Simulation summary

1. LiLaGe in F-43m, no spin: r2SCAN formation enthalpy -0.57 eV per atom
2. MnZr$_3$N$_5$ in C2/m, #12: r2SCAN formation enthalpy -1.50 eV per atom
3. La$_2$PtGe$_2$ in I4$_1$/amd, #141: r2SCAN formation enthalpy -1.06 eV per atom
4. CaMn3Si2 in P6/mmm: r2SCAN formation enthalpy -0.34 eV per atom
5. Mn$_3$Fe$_3$Si$_2$P in P-62m, #189: r2SCAN formation enthalpy -0.43 eV per atom
6. AuRuF7 in P-1: r2SCAN+rVV10 formation enthalpy -1.56 eV per atom
7. Sr$_3$O$_2$(SO$_4$) in P-1, #2: r2SCAN formation enthalpy -2.60 eV per atom
8. Pd2S in P21212: r2SCAN+rVV10 formation enthalpy -0.29 eV per atom